r²SCAN+rVV10//rev-vdW-DF2 predicts that the reaction SiHOC(CH3)(CHC(CH3)(O))* → SiOC(CH3)(CHC(CH3)(O))* + H* on Rh(211) (remark: the same calculation in rev-vdW-DF2 missed its lab check; a bond is so stretched that an adsorbate may be little more than its pieces; the slab's lower magnetic state isn't used) has a transition-state energy relative to the adsorbed reactant of 0.00 eV.
RPBE//r²SCAN+rVV10 gives the reaction OH(surface) + 1/2 Br2(g) → Br(surface) + 1/2 O2(g) + 1/2 H2(g) on hydroxylated anatase TiO<sub>2</sub>(001), with 4.7 terminal OH per nm², after replacing 3.1 OH per nm² by Br (periodic surface cell, 1.28 nm² in area) (remark: not checked against measurements) a mean differential reaction energy over the range from zero to this coverage of 1.93 eV.
DFT-HSE06 predicts that interstitial oxygen in amorphous indium gallium zinc oxide (In:Ga:Zn = 3:1:2) (site geometry at q = 0: peroxide, O(1)–Zn 2.16 Å, O(1)–In 2.21, 2.40 Å, O(2)–In 2.12, 2.25 Å, E<sub>F</sub> = E<sub>C</sub>, ½O<sub>2</sub> reference) (remark: a learned potential made the glass; not checked against measurements, and a related check on crystals missed; one site in one model; includes a lasting rearrangement of the glass) has a formation energy at charge -2 of -1.10 eV.
r²SCAN on r²SCAN+rVV10 geometries gives a Cl atom (bonded to Si; accepting 2 H bonds from O) of intact adsorbed SiH3Cl on a-Al<sub>2</sub>O<sub>3</sub> with OH coverage of 7.2 nm⁻² (coverage 0.90 × 10¹⁴ cm⁻²) (remark: one small patch, and a learned potential made the glass; the surface is metastable, as it has a lower form; a bond of the surface opens) a Cl Bader charge (ground state) of -0.77 e, a Q<sub>Bader</sub> of Cl (final state, incl. core-hole charge) of 0.01 e and a screening electrons gained by the adsorbate with the core hole (Bader count, which overstates charge transfer) of 0.14.
DFT-r2SCAN gives SiGe (F-43m) with Al on 3.7% of the Si sites (8.7×10²⁰ cm⁻³) (ordered alloy, periodic array of neutral dopants, at the undoped r2SCAN lattice, no spin-orbit coupling) (remark: not checked against measurements) an rms hole–defect scattering matrix element of the dopant multiplied by supercell volume Ω, for q = 0.65 Å⁻¹ at 0.43 eV from the valence band maximum of 45 eV Å³.
r²SCAN with semicore states predicts that an O atom (bonded to 2 In, 1 Ga and 1 Zn at 1.87 to 2.22 Å) in In-Ga-Zn oxide (amorphous, 2:1:3 metal atomic ratio) (quenched, defect-free, sample ID 1) (remark: such values missed their lab check; a learned potential made the glass) has a ¹⁷O quadrupolar coupling constant C_Q of -2.66 MHz.
optB88-vdW//rev-vdW-DF2 gives cleavage of fluorine from surface-bound Al(C<sub>2</sub>H<sub>5</sub>)F<sub>2</sub>, with Al(C<sub>2</sub>H<sub>5</sub>)F and F both staying adsorbed, on RuAl(100) terminated by aluminum (remark: this method puts whole depositions too far uphill) an energy of reaction with all species adsorbed separately of 0.79 eV.
PBEsol ΔSCF on r²SCAN+rVV10 geometries gives an F atom (bonded to W, and to In of the surface; one of 2 alike) of intact adsorbed WF6 on amorphous InGaZnO4 with 6.9 OH per nm² (coverage 0.86 per nm²) (remark: not checked against measurements; one small patch, and a learned potential made the glass; the surface is metastable, as it has a lower form; a bond of the surface opens) an E<sub>B</sub>(F 1s) − E<sub>B</sub>(F 1s, F bonded to W in WF<sub>6</sub> gas) of -3.67 eV.
DFT-HSE06 gives Fe at a substitutional site in elemental silicon (Si) (remark: less sure for a partly filled d or f shell; this method missed its lab check) a transition level ε(-1/0) measured from the VBM of 0.74 eV and a transition level ε(-1/0) measured down from the CBM of 0.40 eV.
r²SCAN ΔSCF on r²SCAN+rVV10 geometries predicts that a Zn atom (bonded to 2 Cl) of gaseous zinc dichloride (ZnCl2) (isolated gas-phase molecule) (remark: its lab check passed, but lacked some of these elements) has a core-level Zn 2p3/2 binding-energy shift (relative to Zn bonded to 2 C in gaseous ZnMe2) of 2.05 eV, an initial-state part of the Zn 2p3/2 shift (relative to Zn bonded to 2 C in gaseous ZnMe2) of 1.72 eV and a final-state (screening) part of the Zn 2p3/2 shift (relative to Zn bonded to 2 C in gaseous ZnMe2) of 0.33 eV.
harmonic transition-state theory on rev-vdW-DF2 predicts that the reaction Zn(Me-amd)* → Zn* + Me-amd* on Ru(0001) (Me-amd: N,N'-dimethylacetamidinate) (remark: this method missed its lab check on barriers) has a log10 of the forward rate coefficient in s⁻¹ at 200 °C of 12.2, a log10 of the forward rate coefficient in s⁻¹ at 300 °C of 12.3, a log10 of the forward rate coefficient in s⁻¹ at 400 °C of 12.3 and a log10 of the backward rate constant in site⁻¹ s⁻¹ at 300 °C and unit coverages of 8.1.
transition-state theory on ωB97M-V//r²SCAN+rVV10 gives the reaction O-H* + HfCl4 → O-HfCl3* + HCl on amorphous Si<sub>2</sub>N<sub>2</sub>O surface terminated with 1.7 NH<sub>2</sub>, 3.4 OH and 3.4 NH groups per nm² (at a gas pressure of 10 Pa, in a 1.18 nm² simulation cell) (remark: r2SCAN+rVV10 missed its lab check on sticking probabilities; includes a surface proton's move; its edge-sharing tetrahedra may be unusually reactive; one patch of a glass that a learned potential made; the adsorbed by-product has given its proton to another atom; the saddle may be that of another motion; the slab has a lower form) a common logarithm of the net per-site reaction rate in s⁻¹ at 150 °C, competition from other reactions ignored of 0.4, a common logarithm of the net per-site reaction rate in s⁻¹ at 250 °C, competition from other reactions ignored of 2.9, a common logarithm of the net per-site reaction rate in s⁻¹ at 350 °C, competition from other reactions ignored of 3.9 and a common logarithm of the net per-site reaction rate in s⁻¹ at 450 °C, competition from other reactions ignored of 3.9.